First-principles data

crystal, symmetry, system, functional, remark, result
NaGeSb, P63mc, -, r²SCAN, -, E_f -0.25 eV/atom
BeZn3Se2Te2, Pmm2, at p = 4.5 GPa, HISS+SOC, -, computed bandgap 2.70 eV
SrZnSi, P63/mmc, -, PET-OMat-S (machine-learned potential), -, lowest optical phonon frequency at Γ (imaginary shown as negative) 84.14 1/cm
Al2S2Se, I41md, -, PET-MAD-S 1.6 (machine-learned potential), -, incompressibility 32 GPa
CaBiAsO6, P312, -, AFQMC, -, cohesive energy 4.341 eV/atom
intermetallic ScPtPdIn, F-43m, "(111) biaxial strain, ε = -1.2%", r²SCAN+SOC, -, density of states within about 0.2 eV of the Fermi energy 0.450 states/eV per atom; ⟨v_F⟩ 6.797 10⁵ m/s; energy difference ΔE with respect to the unstrained lattice 4.191 meV atom⁻¹; mean in-plane stress (negative in compression) -3.237 GPa
orthorhombic SrCuO2, -, at p = 7.5 GPa, PBEsol, -, atomic volume 13.0 Å3/atom
cesium gold cadmium iodide (Cs2AuCdI), P4/nmm, at p = 8 GPa, WC, -, density of states within about 0.2 eV of the Fermi energy 0.177 states/eV per atom
Pd2CuZn, Cmmm, -, MACE-MPA-0 (machine-learned potential), -, atomic volume 14.1 Å3/atom
In4AlP2As3, R3m, -, r²SCAN, -, harmonic average of the effective mass of holes over crystal directions 0.141 m_0
sodium scandium osmium hydride (NaScOsH6), F-43m, -, HSE06, -, E_f -0.51 eV/atom
AsNO, Cc, -, HSE06, -, atomic volume 15.2 Å3/atom
intermetallic W2IrNi, P4/mmm, -, PBEsol, -, E_f -0.08 eV/atom
barium strontium zinc telluride (BaSr2ZnTe4), P2/m, -, MACE-MPA-0 (machine-learned potential), without LO-TO splitting, highest optical phonon frequency at Γ 153 1/cm
intermetallic SrPtAuIn, R3m, -, SevenNet-l3i5 (machine-learned potential), -, elastic stiffness c44 17.76 GPa; polycrystalline Poisson's ratio ν (Hill average) 0.353; longitudinal wave speed c_L in a polycrystal 2.961 km/s; v_t (polycrystal) 1.411 km/s; Debye temperature Θ_D from the average sound velocity 161.5 K
cesium rubidium silver selenide (CsRbAg2Se2), P4mm, at the lattice parameters of CsRbNa2Se2, PBEsol, -, lowest optical phonon frequency at Γ (imaginary shown as negative) 15.76 1/cm
SrCu2SiS3Se, P1, "(001) biaxial strain, ε = +0.8%", r²SCAN, -, longest Se–X distance (X = first-shell neighbor) 2.368 Å; out-of-plane strain ε_⊥ for the (001) orientation -0.672 %
gallium bismuth selenide (GaBiSe4), Cmmm, -, LDA, -, E_f 0.04 eV/atom
intermetallic Ru5Ag3, Amm2, at the lattice parameters of Ru5Rh3, PBEsol, -, computed bandgap 0.00 eV
rubidium silver bromide (RbAgBr2), R-3m, at the lattice parameters of RbKBr2, GW (G₀W₀@r²SCAN), -, computed bandgap 4.18 eV
NiAs-type IrSn, -, -, optB86b-vdW, -, density of states within about 0.2 eV of the Fermi energy 0.392 states/eV per atom; ⟨v_F⟩ 7.749 10⁵ m/s
NiCN2, R-3m, "-4.5% biaxial strain in the (0001) plane, other dimensions held", HSE06, -, net magnetic moment μ 0.00 μB per atom
yttrium zirconium boride (YZrB4), P6/mmm, -, HSE06, without LO-TO splitting, highest optical phonon frequency at Γ 766 1/cm
intermetallic Mn2FeSn3, Cmmm, -, optB86b-vdW+SOC, -, density of states within about 0.2 eV of the Fermi energy 0.504 states/eV per atom; maximum spin magnetic moment on a single atom 2.178 μ_B; highest atom-resolved orbital moment m_L in absolute value 0.061 μ_B
Co4AlSi3, Im-3m, -, RPA@PBEsol, doubtful: it includes the strain energy of another functional's geometry, E_f -0.35 eV/atom
ordered Ta0.5Nb0.5Mo3, P4/mmm, -, MS2, -, computed bandgap 0.00 eV
TaMo8, I4/mmm, -, MACE-MPA-0 (machine-learned potential), -, atomic volume 16.0 Å3/atom
BaHfSb2O8, C2/m, -, PBEsol, -, computed minimum vertical band gap 2.545 eV
Rh3Ga, Pm-3m, -, HSE06, without LO-TO splitting, highest optical phonon frequency at Γ 232 1/cm
zinc indium oxide (Zn3InO4), I-42m, -, SG4, -, atomic volume 13.1 Å3/atom
MgLu2SiO6, R-3, -, AM05, -, electron effective mass m* 0.41 m_0
iron aluminum gallium silicide (Fe6AlGaSi4), I4/mmm, -, PET-OMat-S (machine-learned potential), -, incompressibility 211 GPa